Calculations on Al6NP2As3 in P3m1 with GFN1-xTB (tight binding) yield an atomic volume of 20.0 Å3/atom.
With r2SCAN meta-GGA, we obtain for Al6PAs5 in P3m1 an atomic volume of 22.5 Å3/atom.